Formula; System; Theory; Remark; Solute segregation energy at the fracture surface, lowest-energy site of both surfaces, relative to a substitutional site in bulk Cu (negative means attraction to the surface) [eV]
Ni at the Σ19 (331)[1-10] symmetric tilt grain boundary in fcc Cu; one solute atom per 1.11 nm²; r2SCAN; not checked against measurements; 0.04